{"formula": "SiClI3(ads) → SiClI2(ads) + I(ads) on Si-terminated CoSi2(111)", "xc": "rev-vdW-DF2", "remark": "this method missed its lab check", "energy barrier for the surface reaction from the adsorbed initial state [eV]": 0.29, "apparent activation energy relative to the gas-phase reactant [eV]": -0.41}